Crystal	Space group	System	Functional	Remark	Result
C18H26K2N2O4S4	P-1	electrons	r²SCAN with spin–orbit coupling	-	S at carrier concentration 1e+18 cm⁻³ and T = 900 K -760 μV K⁻¹; S at carrier concentration 1e+19 cm⁻³ and T = 900 K -562 μV K⁻¹; S at carrier concentration 1e+20 cm⁻³ and T = 900 K -363 μV K⁻¹; S at carrier concentration 1e+21 cm⁻³ and T = 900 K -163 μV K⁻¹
NiNbAs	Pnma, orthorhombic	free holes	r²SCAN with spin–orbit coupling	The undoped crystal's own electrons and holes change the coefficient by 10 μV/K or more up to 10²¹ per cm³ at 300 K, up to 10²¹ at 600 K and up to 10²¹ at 900 K, and the second set's often at heavier doping and lower temperature too. Those values, of which some even have their sign reversed, hang on the overlap, and on giving electrons and holes the same relaxation time. r2SCAN can close a real gap. HSE06 gives these bands no gap	S at carrier concentration 1e+18 cm⁻³ and T = 900 K -2 μV K⁻¹; S at carrier concentration 1e+19 cm⁻³ and T = 900 K -2 μV K⁻¹; S at carrier concentration 1e+20 cm⁻³ and T = 900 K 1 μV K⁻¹; S at carrier concentration 1e+21 cm⁻³ and T = 900 K 25 μV K⁻¹
CaRbBr$_3$	Pnma, orthorhombic	electron transport	r²SCAN with spin–orbit coupling	-	S at carrier concentration 1e+18 cm⁻³ and T = 900 K -615 μV K⁻¹; S at carrier concentration 1e+19 cm⁻³ and T = 900 K -421 μV K⁻¹; S at carrier concentration 1e+20 cm⁻³ and T = 900 K -253 μV K⁻¹; S at carrier concentration 1e+21 cm⁻³ and T = 900 K -132 μV K⁻¹
rock-salt BaO	Fm-3m, cubic	free holes	HSE06 with spin–orbit coupling	-	S at carrier concentration 1e+18 cm⁻³ and T = 900 K 830 μV K⁻¹; S at carrier concentration 1e+19 cm⁻³ and T = 900 K 632 μV K⁻¹; S at carrier concentration 1e+20 cm⁻³ and T = 900 K 435 μV K⁻¹; S at carrier concentration 1e+21 cm⁻³ and T = 900 K 248 μV K⁻¹
rhombohedral TaAgO$_3$	R3c, rhombohedral	electron transport	r²SCAN with spin–orbit coupling	-	S at carrier concentration 1e+18 cm⁻³ and T = 900 K -740 μV K⁻¹; S at carrier concentration 1e+19 cm⁻³ and T = 900 K -542 μV K⁻¹; S at carrier concentration 1e+20 cm⁻³ and T = 900 K -344 μV K⁻¹; S at carrier concentration 1e+21 cm⁻³ and T = 900 K -154 μV K⁻¹
Mo$_2$HfO$_8$	P-3m1, trigonal	electron transport	HSE06 with spin–orbit coupling	-	S at carrier concentration 1e+18 cm⁻³ and T = 900 K -721 μV K⁻¹; S at carrier concentration 1e+19 cm⁻³ and T = 900 K -523 μV K⁻¹; S at carrier concentration 1e+20 cm⁻³ and T = 900 K -328 μV K⁻¹; S at carrier concentration 1e+21 cm⁻³ and T = 900 K -150 μV K⁻¹
rhombohedral Ca$_3$SiO$_5$	-	electron transport	r²SCAN with spin–orbit coupling	-	S at carrier concentration 1e+18 cm⁻³ and T = 900 K -546 μV K⁻¹; S at carrier concentration 1e+19 cm⁻³ and T = 900 K -349 μV K⁻¹; S at carrier concentration 1e+20 cm⁻³ and T = 900 K -165 μV K⁻¹
X2-Sc2SiO5	C2/c	electrons	r²SCAN with spin–orbit coupling	-	S at carrier concentration 1e+18 cm⁻³ and T = 900 K -771 μV K⁻¹; S at carrier concentration 1e+19 cm⁻³ and T = 900 K -573 μV K⁻¹; S at carrier concentration 1e+20 cm⁻³ and T = 900 K -374 μV K⁻¹; S at carrier concentration 1e+21 cm⁻³ and T = 900 K -176 μV K⁻¹
MgAg$_2$SiTe$_4$	I-42m, tetragonal	electron transport	r²SCAN with spin–orbit coupling	The undoped crystal's own electrons and holes change the coefficient by 10 μV/K or more up to 10¹⁸ per cm³ at 900 K, and the second set's often at heavier doping and lower temperature too. Those values hang on the gap, and on giving electrons and holes the same relaxation time. r2SCAN usually makes a gap too narrow. HSE06 gives these bands a gap of 1.22 eV	S at carrier concentration 1e+18 cm⁻³ and T = 900 K -525 μV K⁻¹; S at carrier concentration 1e+19 cm⁻³ and T = 900 K -397 μV K⁻¹; S at carrier concentration 1e+20 cm⁻³ and T = 900 K -226 μV K⁻¹; S at carrier concentration 1e+21 cm⁻³ and T = 900 K -98 μV K⁻¹
BeCdSe$_2$	Pna2$_1$, orthorhombic	free holes	HSE06 with spin–orbit coupling	-	S at carrier concentration 1e+18 cm⁻³ and T = 900 K 650 μV K⁻¹; S at carrier concentration 1e+19 cm⁻³ and T = 900 K 453 μV K⁻¹; S at carrier concentration 1e+20 cm⁻³ and T = 900 K 262 μV K⁻¹; S at carrier concentration 1e+21 cm⁻³ and T = 900 K 100 μV K⁻¹
BeZn$_3$Te$_4$	P-43m, cubic	free holes	r²SCAN with spin–orbit coupling	-	S at carrier concentration 1e+18 cm⁻³ and T = 900 K 616 μV K⁻¹; S at carrier concentration 1e+19 cm⁻³ and T = 900 K 419 μV K⁻¹; S at carrier concentration 1e+20 cm⁻³ and T = 900 K 229 μV K⁻¹; S at carrier concentration 1e+21 cm⁻³ and T = 900 K 89 μV K⁻¹
ZnCdSi$_2$As$_4$	I-4, tetragonal	electron transport	r²SCAN with spin–orbit coupling	-	S at carrier concentration 1e+18 cm⁻³ and T = 900 K -560 μV K⁻¹; S at carrier concentration 1e+19 cm⁻³ and T = 900 K -375 μV K⁻¹; S at carrier concentration 1e+20 cm⁻³ and T = 900 K -231 μV K⁻¹; S at carrier concentration 1e+21 cm⁻³ and T = 900 K -119 μV K⁻¹
Sr3MoO6	P21/c	holes	r²SCAN with spin–orbit coupling	The holes are so heavy that they may hop rather than move in bands, which the calculation assumes	S at carrier concentration 1e+18 cm⁻³ and T = 900 K 842 μV K⁻¹; S at carrier concentration 1e+19 cm⁻³ and T = 900 K 644 μV K⁻¹; S at carrier concentration 1e+20 cm⁻³ and T = 900 K 445 μV K⁻¹; S at carrier concentration 1e+21 cm⁻³ and T = 900 K 246 μV K⁻¹
HgAg$_2$SI$_2$	Cmc2$_1$, orthorhombic	electron transport	r²SCAN with spin–orbit coupling	-	S at carrier concentration 1e+18 cm⁻³ and T = 900 K -474 μV K⁻¹; S at carrier concentration 1e+19 cm⁻³ and T = 900 K -280 μV K⁻¹; S at carrier concentration 1e+20 cm⁻³ and T = 900 K -113 μV K⁻¹
SnAg$_2$BaTeS$_3$	P1, triclinic	free holes	HSE06 with spin–orbit coupling	-	S at carrier concentration 1e+18 cm⁻³ and T = 900 K 545 μV K⁻¹; S at carrier concentration 1e+19 cm⁻³ and T = 900 K 349 μV K⁻¹; S at carrier concentration 1e+20 cm⁻³ and T = 900 K 167 μV K⁻¹
SrRh2B2	Fddd	holes	r²SCAN with spin–orbit coupling	The undoped crystal's own electrons and holes change the coefficient by 10 μV/K or more up to 10²¹ per cm³ at 300 K, up to 10²¹ at 600 K and up to 10²¹ at 900 K, and the second set's often at heavier doping and lower temperature too. Those values hang on the overlap, and on giving electrons and holes the same relaxation time. r2SCAN can close a real gap. HSE06 gives these bands no gap	S at carrier concentration 1e+18 cm⁻³ and T = 900 K 21 μV K⁻¹; S at carrier concentration 1e+19 cm⁻³ and T = 900 K 21 μV K⁻¹; S at carrier concentration 1e+20 cm⁻³ and T = 900 K 22 μV K⁻¹; S at carrier concentration 1e+21 cm⁻³ and T = 900 K 32 μV K⁻¹